When InGaP2 (110) covered by Pd is calculated with r²SCAN with HSE06 band edges (remark: this method failed a lab check: a barrier's change between two contacts on one III–V crystal; this method failed a lab check: a barrier's change between two nitrides or other such compounds on Si or Ge), the electron barrier is 0.95 eV and the hole barrier is 0.78 eV. We ran DFT-r2SCAN on CdSe (10-10) covered by MoAl5 and found that its interface energy is 0.60 J/m².